First-principles data

1. orthorhombic TiNi₆Zn₅ in Cmmm, no. 65: r2SCAN formation enthalpy -0.29 eV per atom
2. Hf12Sn3MoO32 in C2: HSE06 computed band gap 2.18 eV